Computed values

ZnAg2GeTe4 [I-4]
functional: r²SCAN+rVV10 and r²SCAN
conduction-band Fröhlich electron–phonon coupling constant: 0.082
electron polaron binding energy: 1.6 meV
electron effective mass including polaronic renormalisation: 0.066 m_e
αh: 0.150
Eb (hole polaron): 2.9 meV
mean LO phonon frequency ωLO: 20 meV

SrCrP2O8 [C2/m]
functional: r²SCAN+U
shortest P–O bond length: 1.51 Å
shortest Cr–O bond length: 1.83 Å
shortest Sr–O bond length: 2.58 Å

Ga2Mg2Se2S3 [P-3m1]
functional: r²SCAN+rVV10
calculated Eg^dir: 1.99 eV

ZnCaGe2O6 [C2/c], at 300 K
functional: r2SCAN meta-GGA
cubic anharmonic force as a percentage of the harmonic force at classical thermal displacements: 16
percentage of the inverse lifetime of heat-carrying phonons due to four-phonon collisions: 8
coherence contribution to lattice thermal conductivity in percent: 8

Ba5As2O2 [Ima2]
functional: HSE06 + spin-orbit coupling
ratio of electrical conductivity to relaxation time at 900 K without doping: 0.00018 ×10¹⁸ per Ω m s

Ba3Sb2P [P-62m], mobile electrons
functional: HSE06 + spin-orbit coupling
Seebeck coefficient (1e+18 cm⁻³ doping, 300 K): -433 μV K⁻¹
Seebeck coefficient (1e+19 cm⁻³ doping, 300 K): -244 μV K⁻¹
Seebeck coefficient (1e+20 cm⁻³ doping, 300 K): -108 μV K⁻¹
Seebeck coefficient (1e+21 cm⁻³ doping, 300 K): -23 μV K⁻¹

stannite CZTS, p-type conduction
functional: r²SCAN + spin-orbit coupling
remark: The undoped crystal's own electrons and holes change the coefficient by 10 μV/K or more up to 10¹⁹ per cm³ at 600 K and up to 10²⁰ at 900 K, and the second set's often at heavier doping and lower temperature too. Those values, of which some even have their sign reversed, hang on the gap, and on giving electrons and holes the same relaxation time. r2SCAN usually makes a gap too narrow. HSE06 gives these bands a gap of 1.16 eV
Seebeck coefficient (1e+18 cm⁻³ doping, 300 K): 552 μV K⁻¹
Seebeck coefficient (1e+19 cm⁻³ doping, 300 K): 360 μV K⁻¹
Seebeck coefficient (1e+20 cm⁻³ doping, 300 K): 186 μV K⁻¹
Seebeck coefficient (1e+21 cm⁻³ doping, 300 K): 71 μV K⁻¹

BiTlCs2F6 [Fm-3m]
functional: r2SCAN meta-GGA
shortest Bi–F bond length: 2.25 Å
shortest Tl–F bond length: 2.64 Å
shortest Cs–F bond length: 3.47 Å

IrAlLaO6 [P-31c], at 300 K
functional: r2SCAN meta-GGA
intragrain lattice thermal conductivity along a for a grain size of 100 nm: 3.9 W/m·K
b-axis κph within one 100 nm crystallite: 3.9 W/m·K
intragranular κ_lat along the c axis (grain size 100 nm): 3.1 W/m·K

C2H6Ag2N12 [C2/c], p-type conduction
functional: HSE06 + spin-orbit coupling
Seebeck coefficient (1e+18 cm⁻³ doping, 900 K): 692 μV K⁻¹
Seebeck coefficient (1e+19 cm⁻³ doping, 900 K): 494 μV K⁻¹
Seebeck coefficient (1e+20 cm⁻³ doping, 900 K): 298 μV K⁻¹
Seebeck coefficient (1e+21 cm⁻³ doping, 900 K): 126 μV K⁻¹

Mo2TeSeS2 [P3m1]
functional: r²SCAN+rVV10
mean vibrational frequency: 232 1/cm
Debye characteristic temperature from the first moment of the phonon spectrum: 446 K
maximum phonon gap: 12 1/cm
zero-point energy: 43.2 meV atom⁻¹
cV(298 K): 0.288 J/(g K)

TiS5 [Cmcm]
functional: r²SCAN+rVV10
remark: may be too low, without LO-TO splitting
ω_max: 557 1/cm